Calculated properties

substrate-free HfO<sub>2</sub> film 3 cation layers thick, cut parallel to the (101) plane of the tetragonal P42/nmc crystal, indexed with a = 3.6 Å, b = 3.6 Å, c = 5.2 Å, slab cell relaxed in plane, per-area values normalized to the as-cut area, no adsorbates / LDA on r2SCAN+rVV10 geometries (remark: not checked against measurements; the film left that phase as it relaxed, and what it became depends on the search) / surface excess energy per unit area relative to the parent crystal, averaged over both sides 1.097 J m-2 / E<sub>rel</sub> (reference: bulk monoclinic P21/c) 624.7 meV per cation / vacuum-level difference ΔE<sub>vac</sub> between the two sides (absolute value) 0.00 eV
substrate-free Hf<sub>0.5</sub>Zr<sub>0.5</sub>O<sub>2</sub> film with a thickness of 3 cation layers, cut parallel to the (100) plane of the polar Pca21 crystal, bulk P<sub>s</sub> along c, interleaved Hf and Zr atomic layers, nothing adsorbed, faces named from the direction of P<sub>s</sub> as cut / HSE06 on r2SCAN+rVV10 geometries (remark: not checked against measurements; the film left that phase as it relaxed, and what it became depends on the search) / surface excess energy per unit area relative to the parent crystal, averaged over both sides 1.334 J m-2 / E<sub>rel</sub> (reference: bulk monoclinic P21/c) 774.1 meV per cation / vacuum level offset ΔE<sub>vac</sub> (positive polar face minus negative polar face) 0.00 eV
free-standing ZrO<sub>2</sub> slab (parent phase: antipolar orthorhombic Pbca, orientation: (010), cation layers: 2), 10.1 x 5.3 x 5.1 Å reference cell for hkl, uncovered surfaces / r2SCAN on r2SCAN+rVV10 geometries (remark: not checked against measurements; the film left that phase as it relaxed, and what it became depends on the search) / surface excess energy per unit area relative to the parent crystal, averaged over both sides 1.297 J m-2 / E<sub>rel</sub> (reference: bulk monoclinic P21/c) 1076.4 meV per cation / vacuum-level difference ΔE<sub>vac</sub> between the two sides (absolute value) 0.00 eV